Calculated properties

compound  space group  functional  result
tetragonal MgScY₂O  P4/mmm  DFT (r2SCAN)  interband ε2 (3 eV) 8.9; interband ε2 (5 eV) 5.5
rhombohedral Au₅Ba  R32  DFT (r2SCAN)  interband ε2 (0.5 eV) 12; interband ε2 (0.75 eV) 38; interband ε2 (1 eV) 41; interband ε2 (1.25 eV) 43; interband ε2 (1.5 eV) 23; interband ε2 (2 eV) 10
Sc2RhPtIn4  Amm2  DFT (r2SCAN)  interband ε2 (3 eV) 14; interband ε2 (5 eV) 7.9
tetragonal BiPdNb  I4/mmm  DFT (r2SCAN)  interband ε2 (3 eV) 15; interband ε2 (5 eV) 9.6